{"formula": "ordered Al0.5Ga0.5N", "sg": "#156", "case": "-1.5% uniaxial strain along [1-100]", "xc": "GW (G0W0 from PBE)", "calculated smallest valence-to-conduction band gap at the same k-point [eV]": 4.030}
{"formula": "AlGaBiInSb4", "sg": "#39", "xc": "r2SCAN meta-GGA", "mean atomic volume [Å^3/atom]": 34.2}
{"formula": "Ga5Te3S2", "sg": "I4/mmm", "xc": "DFT (PBEsol)", "ρ [g/cm3]": 5.972, "mean nearest-neighbour distance [angstrom]": 2.640, "cell length a [angstrom]": 3.947, "unit cell dimension c [angstrom]": 28.39, "mean distance between the Ga site and its first-shell neighbors [angstrom]": 2.755}
{"formula": "BiNaTe2", "sg": "#141", "xc": "HSE06 hybrid DFT", "calculated smallest valence-to-conduction band gap at the same k-point [eV]": 0.781}
{"formula": "Nb4TiCN4", "sg": "#12", "xc": "r2SCAN meta-GGA", "ΔHf [eV/atom]": -1.26}
{"formula": "half-Heusler NiHfSi", "xc": "DFT (PBE)", "cell length a [angstrom]": 5.783, "ρ [g/cm3]": 9.110, "mean nearest-neighbour distance [angstrom]": 2.504, "minimum distance from Ni to its nearest neighbors [angstrom]": 2.504, "maximum distance from Ni to its first-shell neighbors [angstrom]": 2.504}
{"formula": "ordered In0.5Ga0.5N", "sg": "#156", "xc": "r2SCAN meta-GGA", "remark": "without LO-TO splitting", "top zone-centre optical mode [cm^-1]": 663}
{"formula": "Na4SeSO8", "sg": "#22", "xc": "r2SCAN meta-GGA", "calculated smallest valence-to-conduction band gap at the same k-point [eV]": 4.670}